YVO4 (I41/amd), (100) surface; r²SCAN; IP 7.58 eV
trigonal ScLiTe2 (P-3m1), (0001) face; r²SCAN+rVV10; IP 3.35 eV
In2SnTe (I-42d), (110) surface; r²SCAN; IP 4.65 eV
rhombohedral BaCd2As2O8 (R-3), (0001) face; r²SCAN; IP 5.84 eV
monoclinic BiSbSe3 (P21/m), (0 0 1) face; r²SCAN+rVV10; IP 5.98 eV
TlBiTe2 (R-3m), (0001) surface; r²SCAN; IP 4.29 eV
monoclinic CdK4AsP (P21/m), (0 0 1) face; r²SCAN; IP 2.60 eV
monoclinic CaBeC2O6 (C2/c), (1 0 -1) face; r²SCAN; IP 6.98 eV
rhombohedral RhCaF6 (R-3), (01-12) face; r²SCAN; IP 7.80 eV
monoclinic FeSrC (P21/c), (1 0 0) face; r²SCAN; IP 1.98 eV
orthorhombic CaB2O4 (Pbcn), (0 0 1) face; r²SCAN; IP 6.49 eV
orthorhombic InBiO3 (Cmc21), (1 3 0) face; r²SCAN; IP 5.24 eV
rhombohedral BeSiO3 (R-3), (0001) face; r²SCAN; IP 7.24 eV
K5AgS2 (I4/mcm), (001) surface; r²SCAN; IP 3.84 eV
orthorhombic ZnCdS2 (Pmn21), (1 0 0) face; r²SCAN; IP 6.28 eV
hexagonal Si2N3H (P63/m), (0001) face; r²SCAN+rVV10; IP 5.69 eV
Heusler SnHgBa2, (1 1 1) face; r²SCAN+rVV10; IP 2.40 eV
Na2OsVO6 (C2/m), (22-1) surface; r²SCAN; IP 5.24 eV
monoclinic Mg10Bi2Te7 (P21), (1 0 0) face; r²SCAN+rVV10; IP 5.35 eV
NaOsO3 (R-3), (0001) surface; r²SCAN; IP 3.20 eV
rhombohedral Bi2Po2Te (R-3m), (0001) face; r²SCAN+rVV10; IP 5.20 eV
monoclinic NbFeBa4O8 (P21/c), (1 0 0) face; r²SCAN+U; IP 2.90 eV
Li6Mn2ON2S (Pc), (010) surface; r²SCAN; IP 2.65 eV
Mg3GaN3 (C2/m), (100) surface; r²SCAN; IP 4.14 eV